DFT results

When an O atom (neighbours Zn at 2.01 Å (which has 4 O), In at 2.11 Å (5 O), In at 2.17 Å (7 O), In at 2.30 Å (6 O); 2.51 Å from the defect) at an O vacancy (charge +2; the missing O was bonded to 2 In and 1 Zn; nearest metals Zn at 2.0 Å, In at 2.4 Å, In at 2.5 Å, In at 3.4 Å and In at 3.5 Å) in amorphous In-Ga-Zn-O (In:Ga:Zn = 5:1:3) is calculated with LAK ΔSCF on r²SCAN geometries (remark: not checked against measurements; a learned potential made the glass; without the cell's charged background, about 0.2 eV higher per unit of positive charge), the O 1s chemical shift in binding energy, referenced to the average of all O sites in the defect-free film is 0.33 eV.

When oxygen vacancy (V_O) in amorphous indium gallium zinc oxide with In:Ga:Zn = 1:3:2 is calculated with r²SCAN (remark: a learned potential made the glass; not checked against measurements; the RPA puts such levels lower in energy), the site-to-site variation (standard deviation) of the +2/0 defect level is 0.34 eV, the σ[ε(+2/0)] over sites, any downhill hops included for each charge state is 0.36 eV and the std. dev. over sites of the (+2/0) charge-state transition level, both charges at a fixed site is 0.35 eV.

When gaseous SnHI2 (name: hydridodiiodotin) is calculated with ωB97M-V//ωB97X-D3(BJ), the contribution of iodine 5p atomic orbitals to the molecular orbital holding the excess electron in the relaxed anion is 34 %, the contribution of tin 5p atomic orbitals to the molecular orbital holding the excess electron in the relaxed anion is 34 %, the contribution of tin 5s atomic orbitals to the molecular orbital holding the excess electron in the relaxed anion is 21 %, the contribution of hydrogen 1s atomic orbitals to the molecular orbital holding the excess electron in the relaxed anion is 10 % and the RMS orbital radius of the additional electron in the relaxed negative ion is 2.4 Å.

When an O atom (bonded to 1 In and 2 Ga at 1.82 to 2.11 Å) in amorphous In-Ga-Zn-O (In:Ga:Zn = 2:2:1) (defect-free, quenched sample 2) is calculated with HSE06 on r²SCAN geometries (remark: such values missed their lab check; a learned potential made the glass), the nuclear quadrupole coupling constant C_Q of ¹⁷O is 4.92 MHz.